## bare, unpassivated amorphous HfO₂, surface O atom (bonded to H and 2 Hf; 0.4 Å below the adsorbate-free surface's top heavy atom) beside reacted HF (split into F (on Hf) and H (on O)), adsorbed at an areal density of 0.84/nm²
r²SCAN on r²SCAN+rVV10 geometries results
remark: one small patch, and a learned potential made the glass; other products may be lower
Bader charge of O (ground state): -1.31 e
Bader charge of O (with the core hole, counting its charge): -0.82 e